First-principles data

[r2SCAN+rVV10] Nb3SBr7 (P3m1): formation energy from the elements = -1.20 eV per atom
[PBE] Sr2AuAs (Fm-3m): formation energy from the elements = -0.97 eV per atom
[r2SCAN] Co2Ni3Zn5 (C222_1): formation energy from the elements = -0.09 eV per atom
[r2SCAN] Fe2TiSi (Fm-3m): formation energy from the elements = -0.53 eV per atom